| Formula | Space group | System | Method | Result |
|---|---|---|---|---|
| AgPtY | - | (010)-oriented film, ca. 14 Å thick, in the ordered crystal's own setting, outermost Y sites occupied by Nd | GGA-PBEsol | avg. NN distance rNN 2.809 angstrom; geometric thickness (center to center of the outermost atoms) 13.00 angstrom; minimum distance d_min from a substitution site to any atom in the rest of the slab 2.838 angstrom |
| Ni₃RuSi₄Ti₄ | Pm | Bi_Si (site 4 of 4), on 1 of 8 sublattice sites | r²SCAN | electronic DOS in a window of about ±0.4 eV centered on the Fermi energy 0.624 states/eV per atom |
| CoF₂O₆S₂ | P-3 | V_F[0], periodic cell with 33 atoms | PBEsol+DMFT | long-time d-shell moment in the paramagnet (maximum over sites) 2.852 μB; highest instantaneous on-site magnetic moment of the d electrons 2.881 μB |
| Br₆Ge₂Pb | R-3m | Geᵢ[0], periodic cell with 36 atoms | HSE | theoretical largest energy gap near the Fermi level 1.289 eV; theoretical E_LUMO − E_HOMO 1.145 eV |